Simulation summary

At the r2SCAN+rVV10 level, an isolated Ir atom adsorbed on the basal plane of single-layer 1T-HfS2 (remark: this method missed its lab check on barriers; a lower route may have been missed) shows a hopping diffusion barrier in the easiest direction of 0.450 eV. According to r2SCAN+rVV10, an isolated Y adatom on θ-TaN (0001) whose next N sites are all taken by NH (remark: this method missed its lab check on barriers; it has partly or wholly broken a bond of the surface; the program warned about an electronic state; the slab's magnetism may be an artefact; an idealized termination) has a hopping diffusion barrier in the easiest direction of 1.626 eV. According to HSE06//r2SCAN+rVV10, Sb_1 on clean GaN(10-10) (remark: the same calculation in r2SCAN+rVV10 missed its lab check on barriers; assumes that the spin changes freely along the path) has a hopping diffusion barrier in the easiest direction of 0.997 eV and a hopping diffusion barrier in the second easiest direction of 1.817 eV. According to GGA-PBEsol, a single vanadium atom on the (100) face of aluminum (remark: the same calculation in r2SCAN+rVV10 missed its lab check on barriers) has a hopping diffusion barrier in the easiest direction of 0.863 eV and a barrier for exchange with a surface atom of 0.156 eV. At the r2SCAN+rVV10 level, a single boron atom on the (111) face of platinum (remark: this method missed its lab check on barriers; the program warned about an electronic state) shows a hopping diffusion barrier in the easiest direction of 0.533 eV. According to RPBE, a single Cu atom adsorbed on the Ag(111) surface at a biaxial tensile strain of 1.5% (remark: not checked against measurements) has a hopping diffusion barrier in the easiest direction of 0.074 eV. At the r2SCAN+rVV10 level, a single Ru adatom on Rh(111) under 3% of biaxial compression (remark: not checked against measurements; the slab's magnetism may be an artefact) shows a hopping diffusion barrier in the easiest direction of 0.122 eV. According to r2SCAN+rVV10, a single Na adatom on bare TaC(100) (remark: this method missed its lab check on barriers; the program warned about an electronic state) has a hopping diffusion barrier in the easiest direction of 0.120 eV. According to RPBE, a single boron atom on the (10-10) face of ruthenium (remark: the same calculation in r2SCAN+rVV10 missed its lab check on barriers; the slab's magnetism may be an artefact) has a hopping diffusion barrier in the easiest direction of 0.768 eV. At the r2SCAN+rVV10 level, a single Ag adatom on Ti(0001) with both in-plane lattice constants reduced by 1.5% (remark: not checked against measurements) shows a hopping diffusion barrier in the easiest direction of 0.026 eV. At the RPBE level, a single Pt adatom on Au(111) under 1.5% of biaxial tension (remark: not checked against measurements) shows a hopping diffusion barrier in the easiest direction of 0.169 eV. According to r2SCAN+rVV10, a single Ag adatom on Ta(110) with both in-plane lattice constants reduced by 3% (remark: not checked against measurements) has a hopping diffusion barrier in the easiest direction of 0.270 eV. At the r2SCAN+rVV10 level, Ta/β-Si3N4(0001) (single adatom, clean surface) (remark: this method missed its lab check on barriers; the surface is metastable, as it has a lower form) shows a hopping diffusion barrier in the easiest direction of 3.182 eV. According to GGA-PBEsol, a single Pt adatom on the uncovered wurtzite ZnO(10-10) surface (remark: the same calculation in r2SCAN+rVV10 missed its lab check on barriers; the adatom is metastable, as it's lower once it enters or rearranges the surface) has a hopping diffusion barrier in the easiest direction of 0.295 eV and a hopping diffusion barrier in the second easiest direction of 1.334 eV. According to rev-vdW-DF2, a single Au adatom on bare RuO2(110) (remark: the same calculation in r2SCAN+rVV10 missed its lab check on barriers) has a hopping diffusion barrier in the easiest direction of 0.278 eV. According to r2SCAN+rVV10, an isolated Nb adatom on single-layer MoSe2 (remark: this method missed its lab check on barriers) has a hopping diffusion barrier in the easiest direction of 0.580 eV. At the r2SCAN+rVV10 level, a single niobium atom on the (111) face of palladium (remark: this method missed its lab check on barriers; the slab's magnetism may be an artefact) shows a hopping diffusion barrier in the easiest direction of 0.086 eV. At the rev-vdW-DF2 level, a single Re adatom on bare α-quartz SiO2(0001), closed by siloxane bridges (remark: the same calculation in r2SCAN+rVV10 missed its lab check on barriers; the search for paths was incomplete; the adatom is metastable, as it's lower once it enters or rearranges the surface; a saddle lies slightly off the traced path) shows a hopping diffusion barrier in the easiest direction of 0.026 eV. At the r2SCAN+rVV10 level, a single Al adatom on W(211) (remark: this method missed its lab check on barriers; the program warned about an electronic state; the slab's magnetism may be an artefact) shows a hopping diffusion barrier in the easiest direction of 0.490 eV, a hopping diffusion barrier in the second easiest direction of 1.806 eV and a barrier for exchange with a surface atom of 2.408 eV. At the RPBE level, a single B adatom on bare CoSi2(111), ending in a Si-Co-Si trilayer (remark: the same calculation in r2SCAN+rVV10 missed its lab check on barriers; it lies within the top layers, so is no ordinary adatom) shows a hopping diffusion barrier in the easiest direction of 1.256 eV. According to GGA-PBEsol, a single Ag adatom on Ir(111) with both in-plane lattice constants reduced by 3% (remark: not checked against measurements) has a hopping diffusion barrier in the easiest direction of 0.100 eV. At the GGA-PBEsol level, a single fluorine atom on the (0001) face of zirconium (remark: the same calculation in r2SCAN+rVV10 missed its lab check on barriers) shows a hopping diffusion barrier in the easiest direction of 0.301 eV. At the r2SCAN+rVV10 level, a single Al adatom on Cu(111) with both in-plane lattice constants reduced by 1.5% (remark: not checked against measurements) shows a hopping diffusion barrier in the easiest direction of 0.047 eV. At the RPBE level, Zr/β-Mo2N(001) (single adatom, clean surface) (remark: the same calculation in r2SCAN+rVV10 missed its lab check on barriers) shows a hopping diffusion barrier in the easiest direction of 0.646 eV.